At the r2SCAN level, BaGa(BO₃)F₂ (P6₃/m, #176) shows a hole effective mass in the ab plane of 2.6 m_e.

According to r2SCAN, the barium ruthenium tungsten oxide Ba₄Ru₂WO₁₂ (R3m, #160) has a hole effective mass in the ab plane of 2.3 m_e and a c-axis hole mass m_h,c of 25 m_e.